[MACE-MPA-0 (machine-learned potential)] Ag2BiPO6 in R3: atomic volume = 13.4 Å³ per atom